Computed values

We ran r2SCAN+rVV10 on Tl₂ZnFeC₆N₆ (Fm3̄m) and found that its density ρ is 4.23 g/cm^3, its energy above the convex hull of competing phases is 193 meV per atom and its cohesive energy is 5.27 eV atom⁻¹. When Na2PbTiO4 (P4/nmm) is calculated with DFT-r2SCAN, the density ρ is 4.79 g/cm^3, the energy above the convex hull of competing phases is 82 meV per atom and the cohesive energy is 4.85 eV atom⁻¹. When the cerium platinum arsenide Ce₂PtAs₂ (P6₃/mmc) is calculated with DFT-r2SCAN, the density ρ is 8.46 g/cm^3, the energy above the convex hull of competing phases is 10 meV per atom, the cohesive energy is 5.40 eV atom⁻¹ and the DOS at the Fermi level is 0.26 per eV per atom. When Au2InSn2 (P63mc) is calculated with DFT-r2SCAN, the density ρ is 10.38 g/cm^3, the energy above the convex hull of competing phases is 7 meV per atom, the cohesive energy is 3.32 eV atom⁻¹ and the DOS at the Fermi level is 0.37 per eV per atom.